Simulation summary

Mg [C2/m]; PBEsol; Θ$_{D}$ (elastic) 395.5 K; vs measured: Mg (phase not stated): Debye temperature 400 K (mostly from low-temperature calorimetry)
NbCo$_{3}$ [No. 221], in the unit cell of NbRu$_{3}$; PBEsol; Θ$_{D}$ (elastic) 364.8 K
GaAl$_{2}$P$_{2}$Sb [No. 156]; r²SCAN; Θ$_{D}$ (elastic) 402.4 K
GaAlN$_{2}$ [No. 156]; PBE; Θ$_{D}$ (elastic) 726.2 K
rock-salt mercury telluride; PET-MAD-S 1.6 (machine-learned potential); Θ$_{D}$ (elastic) 153.7 K; vs measured: HgTe (F-43m): Debye temperature 147.5 K (calorimetric, limit T to 0 K)
Sn$_{2}$Si$_{4}$CGe$_{5}$ [No. 8]; PET-MAD-S 1.6 (machine-learned potential); Θ$_{D}$ (elastic) 363.3 K
Zn$_{6}$SeS$_{2}$Te$_{3}$ [No. 157]; PBEsol; Θ$_{D}$ (elastic) 257.5 K
Se (selenium) [No. 152]; r2SCAN+rVV10 (remark: doubtful: it relaxed to a cell whose proportions differ from the given one's by over 8%); Θ$_{D}$ (elastic) 170.0 K; vs measured: Debye temperature 151 K (trigonal, calorimetric)
hcp aluminum [No. 194]; PBEsol; Θ$_{D}$ (elastic) 381.0 K; vs measured: Al (Fm-3m): Debye temperature 428 K (referred to 0 K)
wurtzite AlSb [P63mc]; WC; Θ$_{D}$ (elastic) 281.3 K; vs measured: AlSb (zincblende, F-43m): Debye temperature 292 K (300 K)
HfTiN$_{2}$ [No. 123]; r²SCAN; Θ$_{D}$ (elastic) 640.3 K
GeSi$_{3}$ [No. 115]; PBEsol; Θ$_{D}$ (elastic) 520.9 K
Heusler TmAu$_{2}$In [No. 225]; PBEsol; Θ$_{D}$ (elastic) 156.5 K
SiSn [No. 44]; PET-OMAD-S (machine-learned potential); Θ$_{D}$ (elastic) 255.9 K
InGaNAs [I212121]; r²SCAN; Θ$_{D}$ (elastic) 344.9 K
CaLaAlO4 [I4mm]; PBEsol; Θ$_{D}$ (elastic) 598.7 K
CuTaO3 [R-3c]; SevenNet-l3i5+D3(BJ) (machine-learned potential); Θ$_{D}$ (elastic) 372.3 K
SrPbTa$_{2}$O$_{6}$ [No. 225]; SevenNet-l3i5 (machine-learned potential); Θ$_{D}$ (elastic) 377.4 K
TaRuCo$_{2}$ [No. 123]; PBEsol; Θ$_{D}$ (elastic) 467.5 K
In$_{6}$AsSb$_{5}$ [No. 8]; PET-MAD-S 1.6 (machine-learned potential); Θ$_{D}$ (elastic) 199.3 K
bcc Fe [Im-3m]; r²SCAN; Θ$_{D}$ (elastic) 424.9 K; vs measured: Debye temperature 470 K (α, bulk)
Al$_{3}$As$_{2}$P [No. 36]; MACE-MPA-0 (machine-learned potential); Θ$_{D}$ (elastic) 394.0 K
GeSi4C5 [Cm]; PET-MAD-S 1.6 (machine-learned potential); Θ$_{D}$ (elastic) 996.0 K
BeCdZnSe$_{3}$ [No. 156]; PBEsol; Θ$_{D}$ (elastic) 259.7 K